With HSE06, we obtain for HfCoAs(010) surface [Pnma] (9.4 Å thick layer) an electronic DOS in a window of about ±0.2 eV centered on the Fermi energy of 0.361 states/eV per atom. Calculations on a Ba-on-Cs substitution (10-fold site) in CsPH [P1] (1 of 12 replaced) with HSE06 yield a theoretical largest energy gap near the Fermi level of 2.447 eV and a theoretical E$_{gap}$ (HOMO-LUMO) of 0.000 eV. Calculations on Au substituting for Ir in B2 IrAl [Pm-3m] (1 in 16) with r2SCAN yield a length of lattice vector a of 3.005 Å, a ⟨d$_{NN}$⟩ (dopant site, 8-fold coordination) of 2.630 Å and a relative change in volume per atom of 1.207 %. With HSE06, we obtain for the (010) surface of ZnSiO3 [Pnc2] (7.2 Å film) a theoretical minimum direct band gap of 4.566 eV. With SG4, we obtain for the (100) surface of YAuO [P4/nmm] (3.8 Å film) (remark: doubtful: it includes the strain energy of another functional's geometry) a γ$_{surf}$ of 0.9 J/m². Calculations on a neutral vacant In site (next to 2 As and 2 P) in ordered InP$_{0.4}$As$_{0.2}$Sb$_{0.4}$ [Cm] (supercell size: 30 atoms, reference: pure elements) with GAM (remark: doubtful) yield an energy of formation of 3.2 eV. With PBEsol, we obtain for Bi substituting for Te (site 1 of 5) in Pb7HgTe8 [Pmmm] (1 in 16) a theoretical E$_{gap}$ (HOMO-LUMO) of 0.000 eV. With PBEsol, we obtain for Mn$_{2}$Fe$_{2}$Co [R-3m] a compression modulus of 308 GPa. With HSE06, we obtain for a 2D form of ordered WSe$_{0.5}$Te$_{1.5}$ [P2/m] (1L) a theoretical minimum direct band gap of 1.586 eV and an orientationally averaged effective hole mass (harmonic average) of 0.400 mₑ. With r2SCAN, we obtain for a neutral Cu vacancy in LaCuO3 [P21/c] (40-atom cell) a total spin moment per cell of 3 Bohr magnetons and a largest local magnetic moment (spin contribution) of 0.789 Bohr magnetons. Calculations on a neutral vacant Ga site (5-fold site) in Ca$_{2}$Cu$_{4}$ZnGa$_{3}$ [P-4m2] (supercell size: 30 atoms, reference: pure elements) with r2SCAN yield an energy of formation of 1.6 eV. With HSE06, we obtain for HfTaVC$_{2}$(11-20) surface [R3m] (6.2 Å thick layer) an electron work function of 3.3 eV. Calculations on PdTe2 [P-3m1] with r2SCAN+SOC yield an electronic DOS in a window of about ±0.4 eV centered on the Fermi energy of 0.455 states/eV per atom. Calculations on CaCoMnGe$_{2}$(100) surface [I-4m2] (7.9 Å thick layer) with HSEsol yield a magnetic moment of 1.0 Bohr magnetons per atom. Calculations on Y$_{2}$PdAuAl$_{4}$(010) surface [Amm2] (6.5 Å thick layer) with SCAN+rVV10 yield an electron work function of 4.2 eV. With HSE06, we obtain for Pd$_{2}$CuSn$_{4}$(10-11) surface [R-3m] (7.4 Å thick layer) a theoretical electronic band gap of 0.0 eV.